Crystal, Case, Theory, Remark, Result
"SiOCH model surface of methylated a-SiO2 (2.8 Si-CH3/nm², 1.4 OH/nm²)", "reaction O-H* + PH2(tBu) → O-PH(tBu)* + H2 (PH2(tBu) = (tert-butyl)phosphine), 1.45 nm² periodic slab model", r2SCAN+rVV10, one patch of a glass that a learned potential made; the slab may have a lower form, q_Bader of the reacting O atom at the transition state -1.43 e; q_Bader of the reacting P atom at the transition state 1.39 e
a-Al2O3 with an OH site density of 7.2 sites/nm², "reaction [C5H7O2]* + Mo(cht)(CO)3 → [C5H7O2]Mo(cht)(CO)2* + CO (Mo(cht)(CO)3 = tricarbonyl(cycloheptatriene)molybdenum) at a full inhibitor layer of acetylacetone (enol) (bound by Hacac + OH* → C5H7O2* + H2O; 3.6 per nm²), less one molecule per cell,, 1.11 nm² periodic slab model", r2SCAN+rVV10, one patch of a glass that a learned potential made; the slab has a lower form, q_Bader of the reacting O atom at the transition state -1.23 e; q_Bader of the reacting Mo atom at the transition state 1.44 e; q_Bader of the reacting C atom at the transition state 1.08 e
a-HfO2 with an OH site density of 6.7 sites/nm², "reaction O-[C6H11]* + Hf(NMe2)4 → O-Hf(NMe2)3* + [C6H11]NMe2 (Hf(NMe2)4 = tetrakis(dimethylamido)hafnium) at a full inhibitor layer of 3-hexyne (bound by hexyne + H* → C6H11*; 2.5 per nm²), 1.19 nm² periodic slab model", r2SCAN+rVV10, an unconfirmed saddle; one patch of a glass that a learned potential made, q_Bader of the reacting O atom at the transition state -1.19 e; q_Bader of the reacting C atom at the transition state 0.36 e; q_Bader of the reacting Hf atom at the transition state 2.49 e; q_Bader of the reacting N atom at the transition state -1.08 e